Simulation summary

compound, system, functional, remark, "binding energy of the dissolved species in the host (free gas as zero, negative if bound) [eV]"
amorphous SnO2, "one Ar atom, at one cell's lowest site, centred 2.06 Å from the nearest atom of the undisturbed glass, closest contact Ar to O 2.70 Å", rev-vdW-DF2 on r2SCAN+rVV10 geometries, not checked against measurements; a learned potential made the glass; bonds of the glass change, 2.17